{"compound": "Cs2SrGeO4", "space_group": "P21/m, monoclinic", "method": "r2SCAN", "density [g/cm³]": 4.86, "energy above competing phases [meV/atom]": -20, "cohesive energy [eV/atom]": 4.51}
{"compound": "Na2CaTa2Nb2O8", "space_group": "Amm2", "method": "r2SCAN", "density [g/cm³]": 7.25, "energy above competing phases [meV/atom]": 55, "cohesive energy [eV/atom]": 6.33}
{"compound": "Cs3NiO2(O2)", "space_group": "P-1, triclinic", "method": "r2SCAN+U", "density [g/cm³]": 4.51, "energy above competing phases [meV/atom]": 22}
{"compound": "BiSb", "space_group": "Fm-3m, cubic", "observed": "BiSb (R-3m): density 8.392 g/cm³ (284.15 K, specific gravity of Bi-Sb alloy)", "method": "r2SCAN+rVV10", "density [g/cm³]": 8.70, "energy above competing phases [meV/atom]": 53, "cohesive energy [eV/atom]": 2.63, "states at Fermi level [per eV per atom]": 0.30}
{"compound": "ZnHf4Se8", "space_group": "F-43m", "method": "r2SCAN+rVV10", "density [g/cm³]": 7.54, "energy above competing phases [meV/atom]": 34, "cohesive energy [eV/atom]": 5.25, "states at Fermi level [per eV per atom]": 0.42}
{"compound": "CoCu2Ga2", "space_group": "I4/mmm, tetragonal", "method": "r2SCAN", "density [g/cm³]": 8.90, "energy above competing phases [meV/atom]": 40, "cohesive energy [eV/atom]": 3.75, "states at Fermi level [per eV per atom]": 0.27}
{"compound": "Ti4MoN3", "space_group": "Cmcm, orthorhombic", "method": "r2SCAN", "density [g/cm³]": 6.10, "energy above competing phases [meV/atom]": 83, "cohesive energy [eV/atom]": 6.32, "states at Fermi level [per eV per atom]": 0.54}
{"compound": "ZrO(O2)", "space_group": "P21/m, monoclinic", "method": "r2SCAN", "density [g/cm³]": 4.88, "energy above competing phases [meV/atom]": 209, "cohesive energy [eV/atom]": 6.16}
{"compound": "Pt2Au4Ga", "space_group": "Cmmm, orthorhombic", "method": "r2SCAN", "density [g/cm³]": 17.96, "energy above competing phases [meV/atom]": 69, "cohesive energy [eV/atom]": 4.14, "states at Fermi level [per eV per atom]": 0.22}
{"compound": "PbIn8O8", "space_group": "Fm-3m", "method": "r2SCAN", "density [g/cm³]": 6.80, "energy above competing phases [meV/atom]": 209, "cohesive energy [eV/atom]": 3.86, "states at Fermi level [per eV per atom]": 0.42}
{"compound": "CuAu2O4", "space_group": "P21/c", "method": "r2SCAN+U", "density [g/cm³]": 9.98, "energy above competing phases [meV/atom]": -9}
{"compound": "BaSr2Ti2GeO9", "space_group": "P4/mmm, tetragonal", "method": "r2SCAN+rVV10", "density [g/cm³]": 5.85, "energy above competing phases [meV/atom]": 22, "cohesive energy [eV/atom]": 6.21}
{"compound": "Ge3Te4", "space_group": "R-3m, rhombohedral", "method": "rev-vdW-DF2", "density [g/cm³]": 6.28, "energy above competing phases [meV/atom]": 29, "states at Fermi level [per eV per atom]": 0.65}
{"compound": "SnGeS2", "space_group": "P21/m", "method": "r2SCAN+rVV10", "density [g/cm³]": 3.93, "energy above competing phases [meV/atom]": 178, "cohesive energy [eV/atom]": 3.66, "states at Fermi level [per eV per atom]": 0.12}
{"compound": "Ti5Ga2C3", "space_group": "R-3m, rhombohedral", "method": "r2SCAN", "density [g/cm³]": 5.32, "energy above competing phases [meV/atom]": 0, "cohesive energy [eV/atom]": 6.09, "states at Fermi level [per eV per atom]": 0.29}
{"compound": "Ca2SnGeTe4", "space_group": "Pm", "method": "r2SCAN+rVV10", "density [g/cm³]": 5.19, "energy above competing phases [meV/atom]": 29, "cohesive energy [eV/atom]": 3.77}